Computed values

| Crystal | Case | Method | Remark | Result |
|---|---|---|---|---|
| thermal ALD of Ir on Ir(111) from Ir(C2H4)2(acac), then AlH3(N(CH3)3) | doses: 10 Pa for 2 s then 100 Pa for 10 s, with 5 s purges, acac: acetylacetonate | a mean-field microkinetic model on rev-vdW-DF2 (worse than guessing on published processes) | this model missed its lab check; the model has no sink for the precursor's carbon, so any that stays limits growth; no growth of Ir, with solid C favoured; that may be false, as this functional puts deposition too far uphill; not yet steady | net Ir deposition per ALD cycle at 100 °C 0.00 atoms/nm² |
| Ir(CH2CHCH2)(CO)3/SiH4 thermal ALD process for IrSi on Si-terminated IrSi(011) (b < a < c) | doses: 10 Pa for 2 s then 100 Pa for 10 s, with 5 s purges | a mean-field microkinetic model on rev-vdW-DF2 (worse than guessing on published processes) | this model missed its lab check; growth from the precursor alone may be false; the model has no sink for the precursor's carbon, so any that stays limits growth; unlimited, CVD-like growth from an endless supply of gas, off the film's composition, with solid C favoured | net Ir deposition per ALD cycle at 300 °C 8.8 atoms/nm²; net Si deposition per ALD cycle at 300 °C 15 atoms/nm²; net Ir deposition per ALD cycle at 400 °C 600 atoms/nm²; net Si deposition per ALD cycle at 400 °C 1000 atoms/nm² |